Calculated properties

surface step NiCl2* + Al* ⟶ AlCl* + NiCl* on Ni2Al3(10-11) terminated by Al / harmonic transition-state theory on r2SCAN+rVV10//rev-vdW-DF2 (remark: the same calculation in rev-vdW-DF2 missed its lab check on barriers; the saddle is only one stage's, and another may be higher; DFT didn't follow the whole path) / log10 of the forward rate constant in site⁻¹ s⁻¹ at 200 °C and unit coverages 2.8 / log10 of the forward rate constant in site⁻¹ s⁻¹ at 300 °C and unit coverages 4.5 / log10 of the forward rate constant in site⁻¹ s⁻¹ at 400 °C and unit coverages 5.8 / log10(k_rev/s⁻¹) at 300 °C, per site at unit coverages 5.8
CHCHCHC on Al/Cu-terminated θ-CuAl2(101) / optB88-vdW//rev-vdW-DF2 (remark: the same calculation in rev-vdW-DF2 missed its lab check) / ΔE_form (ref. CH4(g) and H2(g)) 5.25 eV
CoSi2 [Fm-3m], random substitution of cobalt by silver, c = 5.8/100 per lattice site, or 17% relative to Co sites only / GGA-PBEsol / crystal density 5.18 g/cm3 / volumetric strain with respect to the ideal crystal with an equal number of sites (error bar of at least 0.5 percentage points) 5.5 %
monoclinic ZrO2 [P21/c], Os on Zr's site, charge +1, spin 3/2, about C1 symmetry, nucleus: Zr with 7 O at 2.04 to 2.35 Å, 3.38 Å from the atom with the most spin / HSE (remark: hardly checked against measurements for such a metal; the isotropic part is numerically unsure by about 3 MHz; the isotropic part lacks core polarization) / ⁹¹Zr isotropic hyperfine coupling constant -5.65 MHz